DFT results

Q: What does RPBE give for C on S's site next to C on S's site in 2H-MoS2 (P63/mmc) (2H polytype, at the measured lattice, charge 0, D3h symmetry, local vibrational mode: the 2nd highest of 5, shared by the defect's C and C, 2-fold degenerate)?
A: The vibrational frequency in the harmonic approximation is 686 cm-1.

Q: What does r2SCAN+rVV10 give for a gain peak (mostly the O-H stretch of weakly hydrogen-bonded OH bonded to Si; the lower in wavenumber of 2 such) in the infrared difference spectrum (after less before, reacting groups only, field normal to the surface, 20 cm-1 line width) of the step Sn-O-H* + HfCl4 → Sn-O-HfCl3* + HCl (earlier: SnCl4 binds at O-H and loses Cl as HCl, then H2O replaces the grafted group's Cl with OH, releasing HCl (three times)) on α-cristobalite SiO<sub>2</sub>(101) surface with 4.9 single silanol groups per nm² (A<sub>cell</sub> = 1.6 nm²) (remark: such values missed their lab check in r2SCAN+rVV10; the product may have lower forms)?
A: The vibrational frequency in the harmonic approximation is 3699 cm-1.

Task: estimate the rev-vdW-DF2 result for the band of the bend of OH bonded to Hf and two La (the highest in wavenumber of 4 such; one mode per cell) at the reacting site before the step O-HfCl3* + H2O → O-HfCl2(OH)* + HCl (earlier: HfCl4 binds at O-H and loses Cl as HCl) on hydroxylated (0001) face of La<sub>2</sub>O<sub>3</sub> in the hexagonal phase with an areal density of 10.0 OH per nm² (A<sub>cell</sub> = 1.2 nm²) (remark: such values missed their lab check in r2SCAN+rVV10; one of several forms of this termination).
Answer: vibrational frequency in the harmonic approximation 824 cm-1

Task: estimate the PBEsol at r2SCAN's lattice result for interstitial C next to interstitial O in 4H-SiC (P63mc) (4H polytype, charge -1, Cs symmetry, local vibrational mode: the 2nd highest of 5 found about its light atoms).
Answer: vibrational frequency in the harmonic approximation 1031 cm-1

Q: What does DFT-PBEsol give for the band of the symmetric Mo-O stretch of O bonded to C and two Mo (mixed with the skeletal bend at O bonded to C and two Mo; one mode per cell) at the reacting site after the step OMe* → H2C=O* + H* (earlier: OMe is adsorbed alone) on bare Mo(110) (1.1 nm² cell) (remark: such values missed their lab check in r2SCAN+rVV10; the product may have lower forms)?
A: The vibrational frequency in the harmonic approximation is 476 cm-1.

Q: What does DFT-r2SCAN give for C on O's site next to Si on Hf's site in HfO2 (Pca21) (charge -2, at a 4-fold site of O, C1 symmetry, local vibrational mode: the highest of 2, mainly a stretch of Si-C) (remark: its lab check passed, but had no case like this)?
A: The vibrational frequency in the harmonic approximation is 854 cm-1, the harmonic LVM frequency ω with ³⁰Si instead of ²⁸Si as the defect Si atom is 851 cm-1 and the vibrational frequency in the harmonic approximation with the defect's C labelled as ¹³C rather than ¹²C is 831 cm-1.

Task: estimate the RPBE at r2SCAN's lattice result for the H<sub>i</sub>-Si<sub>Ge</sub> associate in rutile GeO<sub>2</sub> (P4<sub>2</sub>/mnm) (charge +1, Cs symmetry, local vibrational mode: the 3rd highest of 4, a bend or wag of H across its bond to O).
Answer: vibrational frequency in the harmonic approximation 954 cm-1

Task: estimate the DFT-r2SCAN result for the P<sub>Se</sub>-O<sub>Se</sub> associate in 2H-WSe<sub>2</sub> (2H polytype, at the measured lattice, charge 0, C1 symmetry, local vibrational mode: the 4th highest of 7, mainly a stretch of W-P).
Answer: vibrational frequency in the harmonic approximation 365 cm-1